First-principles data

r2SCAN+rVV10 predicts that the reaction Si-O + NH3 → Si-NH2 + H-O of one molecule with one Si-O bond in non-crystalline CaMgSi2O6 (at one 1.65 Å bond picked for a low product, with the attacked Si bonded to 4 O, and the leaving O to 1 Si and 2 Mg at angles of 113° and 125° to the bond, at the transition state) (remark: a learned potential made the glass) has a net atomic charge on the attacked Si (Bader) of 3.19 e, a leaving O Bader charge of -1.52 e, a QTAIM charge of the molecule's N atom of -1.55 e and a partial charge (Bader) on the transferred H of 0.53 e.
r2SCAN+rVV10 predicts that the reaction Si-N + HCl → Si-Cl + H-N of one molecule with one Si-N bond in amorphous Si52N56H16 (a model of Si-rich SiN:H at 13 at.% H concentration) (with the molecule beside the bond before reaction, for one typical 1.75 Å Si–N bond, attacked Si bonded to 1 H and 3 N, leaving N to 3 Si at 108° and 133° to the bond) (remark: the glass is a bond-switching model) has a net atomic charge on the attacked Si (Bader) of 3.00 e, a leaving N Bader charge of -2.30 e, a QTAIM charge of the molecule's Cl atom of -0.32 e and a partial charge (Bader) on the transferred H of 0.30 e.
r2SCAN+rVV10 gives the reaction Si-H + HCl → Si-Cl + H2 of one molecule with one Si-H bond in a-Si:H with 10 at.% H (H12Si108 model) (at one 1.5 Å bond picked as typical, with the attacked Si bonded to H at 1.50, Si at 2.33, Si at 2.35 and Si at 2.48 Å, and the leaving H to 1 Si, before the molecule comes) (remark: a learned potential made the glass) a net atomic charge on the attacked Si (Bader) of 0.65 e and a leaving H Bader charge of -0.62 e.
r2SCAN+rVV10 gives the reaction Si-F + H2S → Si-SH + HF of one molecule with one Si-F bond in fluorosilicate glass (SiOF) with 7% F (modelled as Si36F8O68) (at one 1.58 Å bond picked as typical, with the attacked Si bonded to F at 1.58, O at 1.60, O at 1.62 and O at 1.62 Å, and the leaving F to 1 Si, with the molecule beside it, before it reacts) (remark: the glass is a bond-switching model) a net atomic charge on the attacked Si (Bader) of 3.28 e, a leaving F Bader charge of -0.85 e, a QTAIM charge of the molecule's S atom of 0.10 e and a partial charge (Bader) on the transferred H of -0.03 e.
r2SCAN+rVV10 predicts that the reaction Si-O + HCl → Si-Cl + H-O of one molecule with one Si-O bond in BPSG with an atomic ratio B:P:Si = 3:2:14 (modeled as Si28B6P4O75) (in the activated complex for reaction at Si in 4-fold O coordination, cleaving a typical 1.6 Å bond to O that links 2 Si at an angle of 138°) (remark: the glass is a bond-switching model; the attacked bond doesn't fully break) has a net atomic charge on the attacked Si (Bader) of 3.24 e, a leaving O Bader charge of -1.57 e, a QTAIM charge of the molecule's Cl atom of -0.69 e and a partial charge (Bader) on the transferred H of 0.66 e.
r2SCAN+rVV10 gives the reaction Si-O + CH3OH → Si-OCH3 + H-O of one molecule with one Si-O bond in organosilicate glass (SiCOH) with one methyl group to each Si (modelled as Si22C22O33H66) (at one 1.64 Å bond picked for a low transition state, with the attacked Si bonded to 3 O and 1 C, and the leaving O to 2 Si at an angle of 127° to the bond, with the molecule beside it, before it reacts) (remark: the glass is a bond-switching model) a net atomic charge on the attacked Si (Bader) of 3.14 e, a leaving O Bader charge of -1.64 e, a QTAIM charge of the molecule's O atom of -1.19 e and a partial charge (Bader) on the transferred H of 0.63 e.
r2SCAN+rVV10 predicts that the reaction Si-C + HCl → Si-Cl + H-C of one molecule with one Si-C bond in amorphous SiOCN containing 11 atomic percent hydrogen (modeled as Si40O40N18C10H14) (one 1.98 Å bond selected for a low-lying TS, attacked Si [3 O, 1 C], leaving C [2 H, 2 Si], angles 101°, 102°, 140° to the bond, bare, before the molecule) (remark: the glass is a bond-switching model) has a net atomic charge on the attacked Si (Bader) of 3.09 e and a leaving C Bader charge of -1.33 e.